DFT results

## surface monovacancy on (211)-oriented bcc W, supercell enlarged to 165 sites, unreconstructed
GGA-PBEsol results
remark: not checked against measurements
formation energy (against the bulk): 1.12 eV

## the second transition state in the aqueous cleavage of the Si-Si bond of SiHF-Si on an edge of a ten-atom cage cut from silicon and capped with H, as on a (100) face (a cluster model of silicon) by HF, 3 further explicit waters, etchant at 1 mol/L, associative path; at this point: Si-Si breaks
ωB97M-V/SMD//B3LYP-D4 results
Si-Si Wiberg bond order (bond to the leaving group): 0.39
intrinsic atomic orbital charge on the central Si: 1.20 e
intrinsic atomic orbital charge on the leaving Si: -0.34 e

## thorium at the coincidence-lattice interface of iridium (111) with the titanium-terminated (111) face of TiN, one impurity atom per 1.02 nm², near-coincidence match of 16:13 surface cells, in-plane rotation 13.9°, misfit accommodated by straining TiN 0.8% and 0.8%
RPBE results
remark: not checked against measurements; an idealized interface, with no sites tried inside the TiN
segregation energy from a substitutional site in bulk Ir (negative if bound) (most stable site): -0.63 eV

## two-atom system of uncharged Cr and Au in free space, lowest potential curve found, separated-atom asymptote set to zero
scalar-relativistic Hartree-Fock results
remark: not checked against measurements
interaction energy (1.3 Å apart): 46.73 eV
interaction energy (1.4 Å apart): 31.49 eV
interaction energy (1.5 Å apart): 21.03 eV
interaction energy (1.6 Å apart): 14.00 eV
interaction energy (1.8 Å apart): 5.955 eV
interaction energy (2 Å apart): 2.181 eV

## amorphous In-Ga-Zn oxide (In:Ga:Zn = 2:1:1), O atom (neighbours Ga at 1.89 Å (which has 4 O), Zn at 1.90 Å (3 O), Ga at 1.93 Å (4 O); 2.42 Å from the defect) at an O vacancy (charge +1; the missing O was bonded to 1 In, 2 Ga and 1 Zn; nearest metals Ga at 1.8 Å, Ga at 1.9 Å, In at 2.2 Å, Zn at 2.2 Å and In at 3.7 Å)
HSE06 on r²SCAN geometries results
remark: a learned potential made the glass; this form is never the stable one in HSE06
net s spin on the atom (in its PAW sphere): 0.007 electrons
net p spin on the atom (in its PAW sphere): 0.039 electrons

## vapor-phase ligand redistribution TaCl5 + Al(N(CH3)2)3 → Ta(N(CH3)2)Cl4 + Al(N(CH3)2)2Cl
ωB97X-D3(BJ) results
transition-state entropy at 298 K and 1 bar (relative to the separated reactants, singlet path, step 2 of 2): -199.9 J/(mol K)
zero-point contribution to the transition-state enthalpy (relative to the separated reactants, singlet path, step 2 of 2): 5.5 kJ/mol

## two-atom system of uncharged Ca and Ni in free space, lowest potential curve found, separated-atom asymptote set to zero
scalar-relativistic CCSD(T) results
remark: not checked against measurements
interaction energy (1.8 Å apart): -0.187 eV
interaction energy (2 Å apart): -0.711 eV

## GeH4 on dried a-SiO2, free OH density 1.4 × 10¹⁴ cm⁻², with strained, exposed Si, coverage 0.69 × 10¹⁴ cm⁻², molecular state
r²SCAN+rVV10 results
remark: one small patch, and a learned potential made the glass; the surface is metastable, as it has a lower form
shortest nonbonded distance from adsorbate H to surface H: 1.94 Å
largest change in Ge-H bond length on adsorption: 0.013 Å

## pristine Rh(111), P atom (in HP; bonded to H, and to 3 Rh of the surface) of reacted PH3 (split into HP (on Rh) and 2 × H (on Rh)), surface coverage 1.01 nm⁻²
PBEsol ΔSCF on r²SCAN+rVV10 geometries results
remark: its lab check passed, but had no case like this; other products may be lower
core-level P 2p3/2 binding energy (from the Fermi level, calibrated to one measured line): 129.41 eV

## a-HfO2 with a surface OH coverage of 6.7 per nm², reaction OH* + BuNH2 → C4H10N* + H2O (BuNH2 = butylamine), 1.19 nm² slab cell, gas phase at 10 Pa
transition-state theory on optB88-vdW//r²SCAN+rVV10 results
remark: r2SCAN+rVV10 missed its lab check on sticking probabilities; one patch of a glass that a learned potential made
Arrhenius activation energy of the reaction from the adsorbed state (250 °C): 1.16 eV
log10 of the rate constant of the reaction from the adsorbed state in s⁻¹ (250 °C): 1.6
log10 of the reverse rate constant in s⁻¹ (250 °C): 11.3
log10 of the reaction probability per collision (250 °C): -5.4

## gas-phase reaction BF3 → BF2 + F
optB88-vdW//PBE0-D3(BJ) results
remark: not checked against measurements
reaction enthalpy at 298 K: 703.9 kJ/mol

## amorphous In-Zn oxide (In:Zn = 1:5), O atom (bonded to 1 In and 3 Zn; 3.16 Å from the defect) at interstitial H (charge -1; as H on metal; nearest metals Zn at 1.7 Å, Zn at 1.9 Å, In at 2.5 Å, Zn at 2.6 Å and Zn at 2.7 Å)
r²SCAN results
remark: not checked against measurements; a learned potential made the glass; usually not the lowest form at this charge; without the cell's charged background, about 0.2 eV higher per unit of positive charge; with the core hole its sign may differ
initial-state O 1s binding-energy shift (relative to its element's mean in the defect-free film): -0.06 eV
initial-state O 1s binding-energy shift (relative to the same atom without the defect): 0.22 eV

## H-covered Si(001)-2×1, band of the twist of BH2 bonded to Ge and Si (mixed with the Ge-B stretch of BH2 bonded to Ge and Si; the higher in wavenumber of 2 such; one mode per cell) at the reacting site after the step BH3(g) + H* → BH2* + H2(g) (at a surface Ge atom next to Si), 2.4 nm² cell
rev-vdW-DF2 results
remark: not checked against measurements; the product may have lower forms
infrared intensity (per cell, field normal to the surface): 0.1 km/mol

## amorphous In-Ga-Zn oxide (In:Ga:Zn = 1:2:1), In atom (bonded to 6 O; 3.34 Å from the defect) at interstitial H (charge -1; as H on metal; nearest metals Zn at 1.5 Å, Ga at 2.1 Å, In at 3.3 Å, Zn at 3.4 Å and Ga at 3.5 Å)
LAK on r²SCAN geometries results
remark: such values missed their lab check, which had only other elements; a learned potential made the glass; usually not the lowest form at this charge; includes a lasting rearrangement of the glass
quadrupole coupling C_Q of ¹¹⁵In: 176 MHz

## clean Si(001)-(2×1) surface with one Sb substituted just below the reaction site, reaction SiH4(g) → SiH3* + H* (dissociative adsorption) at the two atoms of one dimer (bare Si and bare Si), 2.36 nm² supercell
transition-state theory on HSE06-D3(BJ)//r²SCAN+rVV10 results
remark: r2SCAN+rVV10 missed its lab check on barriers; a barrierless path may exist; its electronic state is in doubt
log10 of the rate constant of crossing the barrier in s⁻¹ (from the adsorbed state, 800 °C): 10.3
log10 of the rate constant of crossing the barrier in s⁻¹ (from the adsorbed state, 1000 °C): 10.6

## CH3CNCH3* dissociation to CH3NCCH2* + H* on Si-terminated IrSi(011) (cell axes ordered b < a < c)
RPBE//rev-vdW-DF2 results
activation barrier from the adsorbed reactant: 1.34 eV

## amorphous Al2O3 with 7.2 OH per nm², reaction [C4H12NSi]* + Ru(tmm)(CO)3 → [C4H12NSi]Ru(tmm)(CO)2* + CO (Ru(tmm)(CO)3 = tricarbonyl(trimethylenemethane)ruthenium) at a full inhibitor layer of bis(dimethylamino)dimethylsilane (bound by SiMe2(NMe2)2 + H* → SiC4H12N* + C2H7N; 1.8 per nm²), 1.11 nm² cell
rev-vdW-DF2//r²SCAN+rVV10 results
remark: not checked against measurements; one patch of a glass that a learned potential made; the slab has a lower form
reaction energy (from the separated reactants to the adsorbed products): 1.02 eV
reaction energy (from the separated reactants to the separated products): 1.01 eV

## β-Ga2O3:W (C2/m, [W] = 9.5×10²⁰ cm⁻³, on 2.5% of Ga sites), neutral dopant in a periodic supercell, site coordinated by 6 O, undoped r2SCAN lattice parameters, without SOC
r²SCAN results
remark: not checked against measurements; dopant states pin the Fermi level, so the carrier count is an estimate
calculated mean energy of the majority-spin impurity band in the gap (above the valence band edge): 2.94 eV
calculated bottom of the majority-spin impurity band in the gap (above the valence band edge): 2.90 eV
calculated top of the majority-spin impurity band in the gap (above the valence band edge): 2.95 eV
filling of the majority-spin impurity band in the gap: 100 %
share on W of the majority-spin impurity band in the gap: 79 %
share on W's neighbors of the majority-spin impurity band in the gap: 9 %

## fluorinated m-ZrO2(-111) with 18.0 F/nm², ligand transfer F* + BCl3 → Cl* + BFCl2, which hands Cl to a top Zr atom (originally bonded to 5 F and 3 O), 1.33 nm² supercell
rev-vdW-DF2//r²SCAN+rVV10 results
remark: not checked against measurements; the starting site has a lower form; the surface is metastable, as it has a lower form
adsorption energy before reaction (negative if bound): -0.33 eV
reaction energy (from the separated reactants to the separated products): -0.15 eV
reaction energy (from the separated reactants to the adsorbed products, before desorption): 0.21 eV

## NiAl [Pm-3m], O migration by the interstitial mechanism
RPBE on rescaled r²SCAN geometries results
remark: not checked against measurements
migration barrier for diffusion in three dimensions (without zero-point energy): 0.12 eV
migration barrier for diffusion in three dimensions (with zero-point energy from r2SCAN): 0.09 eV

## the gas-phase dissociation ZrF4(OH2) → ZrF4 + H2O
B2GP-PLYP-D3(BJ)//ωB97X-D3(BJ) results
remark: not checked against measurements
bond dissociation energy at 0 K: 0.72 eV

## C substituting for Si at the Σ9 (221)[1-10] symmetric tilt grain boundary in fluorite CoSi2, Si-site substitution, d = 0.2 Å from the GB plane, GB area per solute 1.27 nm²
r²SCAN results
remark: not checked against measurements
segregation energy from a substitutional site in bulk CoSi2 (negative if bound): -1.24 eV

## Ca replacing Al at the 180° (21-30) DW in wurtzite-phase AlN, IDB* inversion domain boundary, kinks every 2½ unit cells, wall step by motion of these kinks, defect charge -1, 1 defect per 82 Å² of wall
PBEsol on r²SCAN+rVV10 geometries results
remark: not checked against measurements; uncorrected for its images' field, which can attract the wall
binding energy to the wall (positive if they attract): 0.145 eV
size of its energy difference between the two domains: 0.000 eV

## H3PO4-assisted hydrolysis of the Si–N bond in the silicon oxynitride cluster model Si(OSiH3)(NH2)2-NHSiH3 in aqueous solution, 3 additional explicit H₂O, etchant at 1 mol L⁻¹, associative reaction path
LC-ωPBE-D3(BJ)/SMD//B3LYP-D4 results
remark: this method missed its lab check
Gibbs energy of the seventh intermediate relative to the separated reactants (adduct, 25 °C): -16.4 kJ/mol
Gibbs energy of the eighth transition state relative to the separated reactants (Si-N breaks, 25 °C): 6.7 kJ/mol
Gibbs energy of the product complex relative to the separated reactants (25 °C): -78.9 kJ/mol